Simulation summary

A neutral barium vacancy (site 2 of 3) in Ba4Bi2O (P2_1/m) (28-atom cell) was studied in SOGGA (remark: doubtful: the cell, or its vacuum, may be too small for this result), where its theoretical widest gap near the Fermi level equals 0.586 eV and its theoretical gap between filled and empty levels equals 0.586 eV.
Within HISS, Ca substituting for Li (site 1 of 3) in Li3NpO4 (Fmmm) (1 in 12) is found to have a theoretical widest gap near the Fermi level of 1.559 eV, a theoretical gap between filled and empty levels of 1.559 eV, a net spin moment of the cell of 9 μB and a largest spin moment on one atom of 2.345 μB.
Cadmium-site lithium (site 7 of 7) in Cd7Se5Te2 (R3m) (1 in 21) was studied in HSE (remark: doubtful), where its theoretical widest gap near the Fermi level equals 1.077 eV.
Within rev-vdW-DF2, magnesium-site tellurium in antifluorite magnesium germanide (1 in 32) is found to have a theoretical widest gap near the Fermi level of 0.226 eV and a theoretical gap between filled and empty levels of 0.226 eV. Experiment gives undoped Mg2Ge (Fm-3m) a band gap of 0.57 eV (0 K, indirect).